DFT results

With r²SCAN, we obtain for Y₃PdSi₃ (yttrium palladium silicide) (C2/m, monoclinic) a plasma frequency of 2.33 eV, a root-mean-square Fermi velocity of 3.12 ×10⁵ m/s, a ρ·λ of 30.2 ×10⁻¹⁶ Ω m², a ħω_p,min of 2.02 eV, a maximum plasma energy ħω_p of 2.77 eV and a figure of merit ρλ along the optimal transport axis of 21.9 ×10⁻¹⁶ Ω m².

With r²SCAN, we obtain for MgZr₃Co₂ intermetallic (P4/mmm, tetragonal) a plasma frequency of 2.62 eV, a root-mean-square Fermi velocity of 2.90 ×10⁵ m/s, a ρ·λ of 23.9 ×10⁻¹⁶ Ω m², a ħω_p,min of 1.24 eV, a maximum plasma energy ħω_p of 3.09 eV and a figure of merit ρλ along the optimal transport axis of 17.8 ×10⁻¹⁶ Ω m².

With r²SCAN, we obtain for Ir₂HfIn intermetallic (I4/mmm, tetragonal) a plasma frequency of 5.40 eV, a root-mean-square Fermi velocity of 9.45 ×10⁵ m/s, a ρ·λ of 16.0 ×10⁻¹⁶ Ω m², a ħω_p,min of 2.41 eV, a maximum plasma energy ħω_p of 8.71 eV and a figure of merit ρλ along the optimal transport axis of 6.24 ×10⁻¹⁶ Ω m².

With r2SCAN+rVV10, we obtain for SrAgAs (strontium silver arsenide) (I4₁md, tetragonal) a plasma frequency of 0.18 eV, a root-mean-square Fermi velocity of 1.79 ×10⁵ m/s, a ħω_p,min of 0.14 eV and a maximum plasma energy ħω_p of 0.19 eV.

Calculations on CeAg₂SnBr₈ (cerium silver tin bromide) (P2/m, monoclinic) with r2SCAN+rVV10 yield a plasma frequency of 1.40 eV, a root-mean-square Fermi velocity of 1.65 ×10⁵ m/s, a ρ·λ of 68.0 ×10⁻¹⁶ Ω m², a ħω_p,min of 0.49 eV, a maximum plasma energy ħω_p of 2.25 eV and a figure of merit ρλ along the optimal transport axis of 27.9 ×10⁻¹⁶ Ω m².

With r²SCAN, we obtain for NiPt intermetallic (P4/nmm, tetragonal) a plasma frequency of 6.66 eV, a root-mean-square Fermi velocity of 5.41 ×10⁵ m/s, a ρ·λ of 7.02 ×10⁻¹⁶ Ω m², a ħω_p,min of 5.76 eV, a maximum plasma energy ħω_p of 7.07 eV and a figure of merit ρλ along the optimal transport axis of 6.47 ×10⁻¹⁶ Ω m².

Calculations on Sc4PtSnO (Cmcm) with r²SCAN yield a plasma frequency of 1.59 eV, a root-mean-square Fermi velocity of 2.00 ×10⁵ m/s, a ρ·λ of 44.0 ×10⁻¹⁶ Ω m², a ħω_p,min of 1.07 eV, a maximum plasma energy ħω_p of 1.79 eV and a figure of merit ρλ along the optimal transport axis of 34.9 ×10⁻¹⁶ Ω m².

Calculations on Sc₂Rh₄Pd₂B (scandium rhodium palladium boride) (I4/mmm, tetragonal) with r²SCAN yield a plasma frequency of 4.18 eV, a root-mean-square Fermi velocity of 3.62 ×10⁵ m/s, a ρ·λ of 11.3 ×10⁻¹⁶ Ω m², a ħω_p,min of 3.75 eV, a maximum plasma energy ħω_p of 4.38 eV and a figure of merit ρλ along the optimal transport axis of 10.4 ×10⁻¹⁶ Ω m².

With r²SCAN, we obtain for In14SnBi (P4/mmm) a plasma frequency of 7.44 eV, a root-mean-square Fermi velocity of 11.3 ×10⁵ m/s, a ρ·λ of 10.8 ×10⁻¹⁶ Ω m², a ħω_p,min of 7.14 eV, a maximum plasma energy ħω_p of 7.58 eV and a figure of merit ρλ along the optimal transport axis of 10.2 ×10⁻¹⁶ Ω m².

Calculations on SrAlSn₃ intermetallic (C2/m, monoclinic) with r²SCAN yield a plasma frequency of 4.45 eV, a root-mean-square Fermi velocity of 7.66 ×10⁵ m/s, a ρ·λ of 20.9 ×10⁻¹⁶ Ω m², a ħω_p,min of 2.28 eV, a maximum plasma energy ħω_p of 6.37 eV and a figure of merit ρλ along the optimal transport axis of 11.3 ×10⁻¹⁶ Ω m².

Calculations on ordered Zr₀.₅Ti₀.₅Co₂ (F4̄3m, cubic) with r²SCAN yield a plasma frequency of 3.20 eV, a root-mean-square Fermi velocity of 2.93 ×10⁵ m/s, a ρ·λ of 15.3 ×10⁻¹⁶ Ω m² and a current spin polarisation P of 53 %.

With r²SCAN, we obtain for Ca2AgAu (P21/m) a plasma frequency of 4.42 eV, a root-mean-square Fermi velocity of 5.50 ×10⁵ m/s, a ρ·λ of 15.6 ×10⁻¹⁶ Ω m², a ħω_p,min of 3.81 eV, a maximum plasma energy ħω_p of 5.32 eV and a figure of merit ρλ along the optimal transport axis of 11.4 ×10⁻¹⁶ Ω m².

Calculations on Zr₅TaSb₂ (zirconium tantalum antimonide) (I4/mcm, tetragonal) with r²SCAN yield a plasma frequency of 2.87 eV, a root-mean-square Fermi velocity of 2.74 ×10⁵ m/s, a ρ·λ of 19.2 ×10⁻¹⁶ Ω m², a ħω_p,min of 1.79 eV, a maximum plasma energy ħω_p of 4.27 eV and a figure of merit ρλ along the optimal transport axis of 9.08 ×10⁻¹⁶ Ω m².

Calculations on Rh2GeBi (Pmc21) with r²SCAN yield a plasma frequency of 3.37 eV, a root-mean-square Fermi velocity of 6.82 ×10⁵ m/s, a ρ·λ of 30.5 ×10⁻¹⁶ Ω m², a ħω_p,min of 2.44 eV, a maximum plasma energy ħω_p of 4.71 eV and a figure of merit ρλ along the optimal transport axis of 15.6 ×10⁻¹⁶ Ω m².

With r²SCAN, we obtain for Ba₂PdAu intermetallic (Fm3̄m, cubic) a plasma frequency of 4.46 eV, a root-mean-square Fermi velocity of 6.88 ×10⁵ m/s and a ρ·λ of 17.8 ×10⁻¹⁶ Ω m².

Calculations on Mg₈Pd₂Al intermetallic (C2/m, monoclinic) with r²SCAN yield a plasma frequency of 5.23 eV, a root-mean-square Fermi velocity of 7.99 ×10⁵ m/s, a ρ·λ of 15.3 ×10⁻¹⁶ Ω m², a ħω_p,min of 4.87 eV, a maximum plasma energy ħω_p of 5.76 eV and a figure of merit ρλ along the optimal transport axis of 13.2 ×10⁻¹⁶ Ω m².

With r²SCAN, we obtain for Mn₄FeZnN₂ (manganese iron zinc nitride) (P6̄m2, hexagonal) a plasma frequency of 1.89 eV, a root-mean-square Fermi velocity of 1.87 ×10⁵ m/s, a ρ·λ of 29.6 ×10⁻¹⁶ Ω m², a ħω_p,min of 1.43 eV, a maximum plasma energy ħω_p of 2.08 eV and a figure of merit ρλ along the optimal transport axis of 25.2 ×10⁻¹⁶ Ω m².

With r²SCAN, we obtain for Ca₂Pd₃AlSi₄ (calcium palladium aluminum silicide) (P4̄m2, tetragonal) a plasma frequency of 5.10 eV, a root-mean-square Fermi velocity of 7.09 ×10⁵ m/s, a ρ·λ of 13.9 ×10⁻¹⁶ Ω m², a ħω_p,min of 3.82 eV, a maximum plasma energy ħω_p of 5.63 eV and a figure of merit ρλ along the optimal transport axis of 11.7 ×10⁻¹⁶ Ω m².

Calculations on CaCo₉Si₄ (calcium cobalt silicide) (I4/mcm, tetragonal) with r²SCAN yield a plasma frequency of 2.44 eV, a root-mean-square Fermi velocity of 2.79 ×10⁵ m/s, a ρ·λ of 27.2 ×10⁻¹⁶ Ω m², a ħω_p,min of 2.24 eV, a maximum plasma energy ħω_p of 2.79 eV and a figure of merit ρλ along the optimal transport axis of 22.7 ×10⁻¹⁶ Ω m².

Calculations on Mg3AgIn12 (P4/mmm) with r²SCAN yield a plasma frequency of 8.06 eV, a root-mean-square Fermi velocity of 12.9 ×10⁵ m/s, a ρ·λ of 10.3 ×10⁻¹⁶ Ω m², a ħω_p,min of 7.71 eV, a maximum plasma energy ħω_p of 8.22 eV and a figure of merit ρλ along the optimal transport axis of 9.85 ×10⁻¹⁶ Ω m².

With r²SCAN, we obtain for La2Ni15Al2 (R-3m) a plasma frequency of 2.63 eV, a root-mean-square Fermi velocity of 1.99 ×10⁵ m/s, a ρ·λ of 17.0 ×10⁻¹⁶ Ω m², a ħω_p,min of 2.51 eV, a maximum plasma energy ħω_p of 2.86 eV and a figure of merit ρλ along the optimal transport axis of 13.6 ×10⁻¹⁶ Ω m².

With r²SCAN, we obtain for ordered Ta₀.₂Nb₀.₈Mo (P4/mmm, tetragonal) a plasma frequency of 7.79 eV, a root-mean-square Fermi velocity of 8.30 ×10⁵ m/s, a ρ·λ of 7.14 ×10⁻¹⁶ Ω m², a ħω_p,min of 7.31 eV, a maximum plasma energy ħω_p of 8.01 eV and a figure of merit ρλ along the optimal transport axis of 6.73 ×10⁻¹⁶ Ω m².

With r²SCAN, we obtain for quadruple perovskite LaCu₃Ru₄O₁₂ a plasma frequency of 2.02 eV, a root-mean-square Fermi velocity of 2.18 ×10⁵ m/s, a ρ·λ of 29.7 ×10⁻¹⁶ Ω m² and a current spin polarisation P of -100 %.

With r²SCAN, we obtain for Ba₄YPt₃O₁₂ (barium yttrium platinum oxide) (C2/m, monoclinic) a plasma frequency of 0.79 eV, a root-mean-square Fermi velocity of 1.01 ×10⁵ m/s, a ρ·λ of 88.2 ×10⁻¹⁶ Ω m², a ħω_p,min of 0.56 eV, a maximum plasma energy ħω_p of 1.11 eV and a figure of merit ρλ along the optimal transport axis of 49.1 ×10⁻¹⁶ Ω m².